Calculated properties

## orthorhombic MoPt$_2$GeSi$_2$ in Pmc2$_1$
DFT (r2SCAN) results
ε$_2$^inter(3 eV): 16
ε$_2$^inter(5 eV): 14